compound; space group; system; method; lattice constant a [Å]; lattice constant b [Å]; lattice constant c [Å]; mean distance from the doped site to its 3 nearest neighbours [Å]; change in volume per atom [%]
monoclinic Mo3SSe4Te; Cm; substitutional Sb on the Se site (SbSe) (site 1 of 4), substitution level 1/12; PBE+D3(BJ); 12.74; 3.324; 9.907; 2.708; -0.247